crystal  case  theory  remark  ΔG of the reactant complex vs. separated reactants (25 °C) [kJ/mol]  Gibbs energy of activation Δ‡G for TS1 measured from the isolated reactants (formation of the Si-O bond, 25 °C) [kJ/mol]  free energy of intermediate 1 (adduct) at 25 °C with respect to the separated reactants [kJ/mol]  Gibbs free energy of TS2 (Si–Si bond cleavage) relative to the separated reactants at 25 °C [kJ/mol]  relative free energy of the bond-cleaved second intermediate bearing a new group on its center (25 °C, sum of isolated reactants set to zero) [kJ/mol]  Gibbs energy ΔG of transition state 3 (hydrogen transfer step) with respect to infinitely separated reactants at 25 °C [kJ/mol]
the aqueous cleavage of the Si-Si bond of Si(SiH3)(OH)2-SiH3 (a cluster model of silicon) by OH⁻  no further explicit waters, etchant at 1 mol/L, associative path  ωB97M-V/C-PCM//B3LYP-D4  this method missed its lab check; with so few waters the separated reactants lie too high, so the etchant seems too reactive  -77.6  -29.8  -75.2  -77.3  -110.5  -100.5